crystal, space group, system, theory, e²qQ/h for ¹¹B [MHz], EFG asymmetry parameter η, N↑ − N↓ in the atom's Voronoi cell [electrons], atomic p spin population ρ_p (PAW sphere) [electrons]
wurtzite gallium(III) nitride, "P63mc, hexagonal", "B_{Ga}-Zn_{Ga} pair, charge 0, spin 1/2, about C1 symmetry, nucleus: B with 3 N at 1.49 to 1.55 Å, part of the defect, 2.78 Å from the atom with the most spin", HSE06 hybrid DFT, 3.62, 0.19, -0.001, -0.005